{"compound": "trigonal La2Pd6Sn", "space_group": "P-3, No. 147", "system": "neutral lanthanum self-interstitial (La_i), 27-atom cell, from the pure elements", "method": "DFT-HSE06", "remark": "doubtful: it includes the strain energy of another functional's geometry", "energy of formation [eV]": 2.38}
{"compound": "TiMo3S6Se2", "space_group": "Pmm2", "system": "neutral Mo vacancy (next to 6 S), 24-atom cell, from the pure elements", "method": "HSE06+D3(BJ)", "remark": "doubtful: it includes the strain energy of another functional's geometry", "energy of formation [eV]": 4.78}
{"compound": "GaSeS", "space_group": "P1", "system": "neutral S vacancy (3-fold site), 36-atom cell, from the pure elements", "method": "DFT-r2SCAN", "energy of formation [eV]": 2.50}
{"compound": "trigonal Pt2S2SeTe", "space_group": "P3m1, No. 156", "system": "neutral hydrogen interstitial defect (H_i), 36-atom cell, from the pure elements", "method": "DFT-r2SCAN", "remark": "doubtful: it includes the strain energy of another functional's geometry", "energy of formation [eV]": 0.58}
{"compound": "trigonal Y3NiGa3Sn2", "space_group": "P31m, No. 157", "system": "neutral antisite gallium on the tin sublattice (Ga_Sn), 27-atom cell, from the pure elements", "method": "DFT-HSE06", "remark": "doubtful: it includes the strain energy of another functional's geometry", "energy of formation [eV]": -0.08}
{"compound": "monoclinic SnGeSeTe", "space_group": "Pm, No. 6", "system": "neutral antisite tin on the tellurium sublattice (Sn_Te), 32-atom cell, from the pure elements", "method": "DFT-HSE06", "remark": "doubtful: it includes the strain energy of another functional's geometry", "energy of formation [eV]": 1.40}
{"compound": "As2SSe2", "space_group": "P-1", "system": "neutral Li interstitial, 50-atom cell, from the pure elements", "method": "PBEsol+D3(BJ)", "remark": "doubtful: it includes the strain energy of another functional's geometry", "energy of formation [eV]": -1.92}
{"compound": "tetragonal UCoGa5", "space_group": "P4/mmm, No. 123", "system": "neutral gallium vacancy defect (v_Ga) (12-fold site), 28-atom cell, from the pure elements", "method": "DFT-PBEsol", "energy of formation [eV]": 2.28}
{"compound": "K2ThSnSe4", "space_group": "P2/m", "system": "neutral Th vacancy, 32-atom cell, from the pure elements", "method": "r²SCAN+rVV10", "remark": "doubtful: it includes the strain energy of another functional's geometry", "energy of formation [eV]": 7.14}
{"compound": "Sr2CoZnO2Se2", "space_group": "Cm", "system": "neutral Se vacancy (next to 3 Co), 32-atom cell, from the pure elements", "method": "DFT-r2SCAN", "remark": "doubtful: the cell, or its vacuum, may be too small for this result", "energy of formation [eV]": 4.33}
{"compound": "trigonal SrRhCoO6", "space_group": "P312, No. 149", "system": "neutral oxygen self-interstitial (O_i), 27-atom cell, from the pure elements", "method": "DFT-r2SCAN", "energy of formation [eV]": 0.76}
{"compound": "hexagonal Rh2Zn4GeSi", "space_group": "P-6m2, No. 187", "system": "neutral rhodium vacancy defect (v_Rh) (next to 3 Ge and 8 Zn), 32-atom cell, from the pure elements", "method": "DFT-r2SCAN", "energy of formation [eV]": 2.23}
{"compound": "tetragonal Ti5Ru4Pd", "space_group": "P4/mmm, No. 123", "system": "neutral palladium vacancy defect (v_Pd), 40-atom cell, from the pure elements", "method": "MACE-MPA-0 (machine-learned potential)", "energy of formation [eV]": 2.08}
{"compound": "monoclinic Ga3Al3AsSb5", "space_group": "Pm, No. 6", "system": "neutral antisite antimony on the aluminum sublattice (Sb_Al) (next to 1 As and 3 Sb), 24-atom cell, from the pure elements", "method": "MS-B86bl", "remark": "doubtful: it includes the strain energy of another functional's geometry", "energy of formation [eV]": 2.12}
{"compound": "Pd5Au2Sb", "space_group": "C2/m", "system": "neutral Au-on-Pd antisite (next to 4 Au, 6 Pd and 2 Sb), 32-atom cell, from the pure elements", "method": "TM", "remark": "doubtful: it includes the strain energy of another functional's geometry", "energy of formation [eV]": 0.47}
{"compound": "trigonal Ba3OS2", "space_group": "P-3m1, No. 164", "system": "neutral sulfur self-interstitial (S_i), 24-atom cell, from the pure elements", "method": "DFT-PBEsol", "energy of formation [eV]": 0.21}
{"compound": "trigonal Pt5SSe4Te5", "space_group": "P3m1, No. 156", "system": "neutral selenium vacancy defect (v_Se) (site 2 of 4), 45-atom cell, from the pure elements", "method": "DFT-r2SCAN", "remark": "doubtful: it includes the strain energy of another functional's geometry", "energy of formation [eV]": 1.08}
{"compound": "rhombohedral Li4CuCl5", "space_group": "R3m, No. 160", "system": "neutral lithium vacancy defect (v_Li) (site 1 of 4), 40-atom cell, from the pure elements", "method": "DFT-r2SCAN", "energy of formation [eV]": 3.74}
{"compound": "Cs2NaYCl6", "space_group": "Fm-3m", "system": "neutral Cl vacancy, 30-atom cell, from the pure elements", "method": "DFT-PBEsol", "energy of formation [eV]": 4.44}
{"compound": "monoclinic Li5IrO4", "space_group": "C2/m, No. 12", "system": "neutral lithium vacancy defect (v_Li) (site 2 of 3), 30-atom cell, from the pure elements", "method": "DFT-r2SCAN", "remark": "doubtful: it includes the strain energy of another functional's geometry", "energy of formation [eV]": 2.61}
{"compound": "hexagonal TiNi2Al", "space_group": "P6_3/mmc, No. 194", "system": "neutral titanium vacancy defect (v_Ti), 32-atom cell, from the pure elements", "method": "MACE-MPA-0 (machine-learned potential)", "energy of formation [eV]": 3.40}
{"compound": "monoclinic HfSi2O6", "space_group": "C2/c, No. 15", "system": "neutral oxygen vacancy defect (v_O) (site 1 of 3), 36-atom cell, from the pure elements", "method": "r²SCAN+rVV10", "energy of formation [eV]": 6.74}
{"compound": "orthorhombic Zr3GaO", "space_group": "Cmcm, No. 63", "system": "neutral oxygen vacancy defect (v_O), 30-atom cell, from the pure elements", "method": "DFT (LDA)", "remark": "doubtful: it includes the strain energy of another functional's geometry", "energy of formation [eV]": 6.51}
{"compound": "monoclinic Co3NiGe8", "space_group": "C2, No. 5", "system": "neutral antisite cobalt on the germanium sublattice (Co_Ge) (site 1 of 4), 36-atom cell, from the pure elements", "method": "DFT-PBEsol", "energy of formation [eV]": 1.30}
{"compound": "trigonal InGa2N2As", "space_group": "P3m1, No. 156", "system": "neutral gallium vacancy defect (v_Ga) (next to 4 N), 48-atom cell, from the pure elements", "method": "rMS-RPBEl", "remark": "doubtful: it includes the strain energy of another functional's geometry", "energy of formation [eV]": 3.05}
{"compound": "tetragonal TiCu2Al", "space_group": "P4mm, No. 99", "system": "neutral titanium vacancy defect (v_Ti) (site 2 of 3), 48-atom cell, from the pure elements", "method": "vdW-DF2", "remark": "doubtful: it includes the strain energy of another functional's geometry", "energy of formation [eV]": 2.04}
{"compound": "tetragonal Ag15InSn4", "space_group": "P4/mmm, No. 123", "system": "neutral indium self-interstitial (In_i), 40-atom cell, from the pure elements", "method": "r²SCAN+SOC", "remark": "doubtful: it includes the strain energy of another functional's geometry", "energy of formation [eV]": 2.11}
{"compound": "orthorhombic Fe14GaGe", "space_group": "Cmmm, No. 65", "system": "neutral iron vacancy defect (v_Fe) (site 1 of 6), 32-atom cell, from the pure elements", "method": "DFT-r2SCAN", "energy of formation [eV]": 2.07}
{"compound": "orthorhombic CdHgZn2Te4", "space_group": "Pmm2, No. 25", "system": "neutral zinc vacancy defect (v_Zn), 32-atom cell, from the pure elements", "method": "DFT-PBEsol", "remark": "doubtful", "energy of formation [eV]": 1.82}
{"compound": "tetragonal LaSnSe", "space_group": "I4/mmm, No. 139", "system": "neutral selenium self-interstitial (Se_i), 30-atom cell, from the pure elements", "method": "DFT-PBEsol", "remark": "doubtful", "energy of formation [eV]": -0.49}
{"compound": "trigonal SrCu2Se2", "space_group": "P-3m1, No. 164", "system": "neutral strontium vacancy defect (v_Sr), 45-atom cell, from the pure elements", "method": "DFT-HSE06", "remark": "doubtful: it includes the strain energy of another functional's geometry", "energy of formation [eV]": 5.03}
{"compound": "cubic Ba2LaFeO6", "space_group": "Fm-3m, No. 225", "system": "neutral barium vacancy defect (v_Ba), 30-atom cell, from the pure elements", "method": "r²SCAN+rVV10", "remark": "not the ground state; doubtful: it includes the strain energy of another functional's geometry", "energy of formation [eV]": 9.25}